We ran r2SCAN+rVV10 on Hg₂Ga₂S₃Se (space group Cm, No. 8) (lattice fixed to that of In₂Ga₂S₃Se) (remark: without LO-TO splitting) and found that its highest Γ-point phonon frequency is 370 cm⁻¹.

We ran DFT (r2SCAN) on Y₃Sb₂Te (space group P3̄m1, No. 164) and found that its calculated bandgap energy is 0.00 eV.

When Sr₂ZnNBi (space group P2₁/m, No. 11) is calculated with DFT (r2SCAN), the density is 5.948 g/cm³, the mean nearest-neighbor separation is 2.335 angstrom, the a-axis length is 7.183 angstrom, the cell length b is 4.252 angstrom, the lattice parameter c is 8.955 angstrom and the conventional unit cell angle β is 108.8 °.

When Ba₂SrSi₆ (space group R3̄, No. 148) is calculated with vdW-DF-C09, the ΔH_f is -0.51 eV atom⁻¹.

When GaInNAs (space group Pmn21) (-3% biaxial strain in the (001) plane) is calculated with DFT-PBEsol, the density of states within about 0.2 eV of the Fermi energy is 0.036 states/eV per atom, the energy difference ΔE with respect to the unstrained lattice is 13.37 meV/atom and the ⟨σ_∥⟩ (tension positive) is -3.934 GPa.

When Mg2PAs3 (space group Cmc21) is calculated with r2SCANh, the volume per atom is 24.2 Å³/atom.

We ran hybrid DFT (HSE06) on HgMn₃S₂Te₂ (space group R3m, No. 160) (remark: not the ground state) and found that its ΔH_f is -0.75 eV atom⁻¹.

When Al₂CS (space group P4̄m2, No. 115) (at 6 GPa) is calculated with PET-OMat-S (machine-learned potential), the volume per atom is 14.7 Å³/atom.

When ZrTiMoCu (space group F4̄3m, No. 216) is calculated with rev-vdW-DF2, the density of states within about 0.2 eV of the Fermi energy is 0.784 states/eV per atom and the average Fermi velocity is 3.596 10⁵ m/s.

When ScSi (space group Pnma) is calculated with hybrid DFT (HSE06) (remark: doubtful: it includes the strain energy of another functional's geometry), the ΔH_f is -0.89 eV atom⁻¹.

We ran PBEsol0 on AlPS₃Se (space group P1, No. 1) (-0.8% isotropic strain within the (001) plane) and found that its calculated E_g (direct) is 3.913 eV.

We ran DFT (r2SCAN) on SrZn₂Cl₆ (space group C2/m, No. 12) and found that its maximum phonon frequency at Γ (simulation cell) is 354.4 cm⁻¹.

We ran PET-OMAD-S (machine-learned potential) on Ti₃C₂Ge MAX phase and found that its volume per atom is 12.0 Å³/atom.

We ran MS2 on TiPtAuLi (space group I4̄m2, No. 119) and found that its density of states within about 0.2 eV of the Fermi energy is 0.625 states/eV per atom and its average Fermi velocity is 5.423 10⁵ m/s.

We ran r2SCAN+D3(BJ) on hexagonal GaTe (space group P63/mmc) and found that its lowest optical phonon frequency at Γ (imaginary shown as negative) is 16.35 cm⁻¹.

We ran HSEsol on Nb₂TaMo₃ (space group P4mm, No. 99) and found that its calculated bandgap energy is 0.00 eV.

When Hf₃NbC₂Si₂ (space group P3m1, No. 156) is calculated with PET-OMat-S (machine-learned potential), the Voigt–Reuss–Hill shear modulus is 101.2 GPa, the polycrystalline Young's modulus (Hill) is 253.3 GPa, the stiffness matrix element C11 is 269.1 GPa, the stiffness matrix element C12 is 100.9 GPa, the stiffness matrix element C13 is 120.8 GPa and the stiffness matrix element C33 is 317.9 GPa.

We ran hybrid DFT (HSE06) on WNi₃ (space group Pm3̄m, No. 221) and found that its density of states within about 0.2 eV of the Fermi energy is 0.484 states/eV per atom, its near-E_F spin polarization is 90.96 % and its maximum atom-resolved spin moment is 0.852 μ_B.

When TaVN (space group P3̄m1, No. 164) is calculated with OFR2, the density of states within about 0.2 eV of the Fermi energy is 0.601 states/eV per atom.

We ran TASK on HgZn₂S₃ (space group C2, No. 5) and found that its CBM effective mass is 0.34 m_e.

We ran hybrid DFT (HSE06) on HgZn4SeTe4 (space group Cm) (+1.5% biaxial strain in the (001) plane, other dimensions held) and found that its calculated bandgap energy is 1.24 eV.

When Al₅As₃O₃ (space group Pmm2, No. 25) is calculated with hybrid DFT (HSE06), the v_t (polycrystal) is 3.353 km s⁻¹ and the θ_D^el is 416.9 K.

When ZrGaAl₂ (space group I4/mmm, No. 139) (at 5 GPa) is calculated with DFT (r2SCAN), the density of states within about 0.2 eV of the Fermi energy is 0.281 states/eV per atom and the average Fermi velocity is 7.305 10⁵ m/s.

We ran DFT (r2SCAN) on Mg₃ZnSe₄ (space group I4̄2m, No. 121) and found that its lowest optical phonon frequency at Γ (imaginary shown as negative) is 80.91 cm⁻¹.